Computed values

r²SCAN+rVV10 and r²SCAN gives KSmS2 in R-3m an α<sub>e</sub> of 1.99, a polaron binding energy for electrons of 73 meV, an electron polaron mass of 0.84 m0, a Fröhlich α (holes) of 2.35, a hole polaron stabilization energy of 86 meV and a m<sub>pol</sub> (holes) of 1.4 m0.
r²SCAN+rVV10 and r²SCAN gives cubic ordered Cd<sub>0.75</sub>Zn<sub>0.25</sub>Te in P-43m a C<sub>11</sub> of 57.7 GPa, a C<sub>12</sub> of 38.7 GPa and a C<sub>44</sub> of 21.8 GPa.
r²SCAN gives CaMg5S6 in C2/m a hole polaron coupling constant α of 2.5 and an electron Fröhlich coupling constant of 1.6.
r²SCAN gives Te2O5 in P21 (at 300 K) a phonon frequency at which cumulative κ<sub>lat</sub> reaches 50% of the total of 50 cm⁻¹ and a phonon frequency at which cumulative κ<sub>lat</sub> reaches 90% of the total of 149 cm⁻¹.
r²SCAN gives trigonal BiSnSbO<sub>6</sub> in P-31c a ΔH<sub>f</sub> of -1.60 eV/atom.
r²SCAN+SOC gives holes in InAsS3 in Cmc21 (remark: The undoped crystal's own electrons and holes change the coefficient by 10 μV/K or more up to 10¹⁸ per cm³ at 900 K, and the second set's often at heavier doping and lower temperature too. Those values hang on the gap, and on giving electrons and holes the same relaxation time. r2SCAN usually makes a gap too narrow. HSE06 gives these bands a gap of 1.48 eV) a (S²σ/τ)_max at room temperature of 16 ×10¹⁰ W/(m K² s), a (S²σ/τ)_max at T = 600 K of 39 ×10¹⁰ W/(m K² s) and a (S²σ/τ)_max at T = 900 K of 53 ×10¹⁰ W/(m K² s).
r²SCAN+U gives orthorhombic Fe<sub>3</sub>BO<sub>6</sub> in Pnma (T = 300 K) a Λ<sub>median</sub> of heat-carrying phonons of 43 nm, a median phonon group velocity (heat-carrying modes) of 4.0 km s⁻¹ and a median relaxation time of heat-carrying phonons of 9.4 ps.
r²SCAN and HSE06 predicts that monoclinic MgP<sub>3</sub>O<sub>9</sub> in Cc has a highest electromechanical coupling k² in the thickness-shear mode of 1.8 %, a maximum e<sub>31</sub>,f of 0.74 C/m² and a max. energy harvesting FoM of 3.0 GPa.
r²SCAN+rVV10 and r²SCAN gives InPSe3S in P1 a frequency of the strongest IR mode of 517 cm⁻¹, an intensity of the strongest IR band of 390 km/mol, a total IR intensity of 1509 km/mol and a largest ω<sub>LO</sub> among the polar modes of 537 cm⁻¹.
r²SCAN+rVV10 gives orthorhombic Hg<sub>2</sub>BeTe<sub>3</sub> in Cmc2<sub>1</sub> a square root of the per-axis mean-square displacement (MSD) of Hg at 298 K of 0.174 Å, a square root of the per-axis mean-square displacement (MSD) of Be at 298 K of 0.124 Å and a square root of the per-axis mean-square displacement (MSD) of Te at 298 K of 0.124 Å.
r²SCAN predicts that orthorhombic BaB<sub>4</sub>S<sub>7</sub> in Pmn2<sub>1</sub> has a vibrational free energy at 50 K of 70 meV atom⁻¹, a vibrational free energy at 100 K of 68 meV atom⁻¹, a vibrational free energy at 200 K of 60 meV atom⁻¹, a vibrational free energy at 298 K of 44 meV atom⁻¹, a vibrational free energy at 600 K of -41 meV atom⁻¹ and a vibrational free energy at 1000 K of -207 meV atom⁻¹.
HSE06+SOC gives electron carriers in rhombohedral MgHfO<sub>3</sub> (magnesium hafnate) in R3c a thermoelectric power (TEP) at 900 K with doping of 1e+18 per cubic centimetre of -837 μV K⁻¹, a thermoelectric power (TEP) at 900 K with doping of 1e+19 per cubic centimetre of -639 μV K⁻¹, a thermoelectric power (TEP) at 900 K with doping of 1e+20 per cubic centimetre of -441 μV K⁻¹ and a thermoelectric power (TEP) at 900 K with doping of 1e+21 per cubic centimetre of -250 μV K⁻¹.
r²SCAN+U and HSE06 predicts that trirutile cobalt tantalate has a high-frequency dielectric constant of 4.81, a phonon contribution to the static permittivity of 25.8, a refr. index of 2.19, a double refraction of 0.080, a sub-bandgap reflectance of 0.140 and an electronic polarizability of 13.8 Å³ per formula unit.
r²SCAN+SOC predicts that valence-band holes in tetragonal BaScS<sub>2</sub>F in P4/mmm has a (S²σ/τ)_max at room temperature of 5.3 ×10¹⁰ W/(m K² s), a (S²σ/τ)_max at T = 600 K of 22 ×10¹⁰ W/(m K² s) and a (S²σ/τ)_max at T = 900 K of 46 ×10¹⁰ W/(m K² s).
r²SCAN+rVV10 and r²SCAN gives rhombohedral Sr<sub>3</sub>Sb<sub>2</sub>Te<sub>2</sub>S<sub>4</sub> in R-3m a mean LO phonon frequency ω<sub>LO</sub> of 21 meV.
r²SCAN+SOC gives valence-band holes in orthorhombic SrB<sub>2</sub>O<sub>4</sub> (strontium metaborate) in Pbcn a (S²σ/τ)_max at room temperature of 13 ×10¹⁰ W/(m K² s), a (S²σ/τ)_max at T = 600 K of 21 ×10¹⁰ W/(m K² s) and a (S²σ/τ)_max at T = 900 K of 22 ×10¹⁰ W/(m K² s).